The (001) surface plane of PbCs$_4$O$_3$ [No. 4] (O-terminated, with Cs beneath, from the bulk band edges) was studied in HSE06, where its electron affinity (EA) equals -0.04 eV.
Cu-site Sm in stannite-type copper magnesium tin sulfide (growth conditions most conducive to defect formation) was studied in r2SCAN with HSE06 band edges (remark: further charges may be stable), where its ΔE$_f$(q = +2) with the Fermi energy at the VBM equals 1.00 eV, its ΔE$_f$(q = +1) with the Fermi energy at the VBM equals 2.15 eV and its ΔE$_f$(q = 0) with the Fermi energy at the VBM equals 3.00 eV.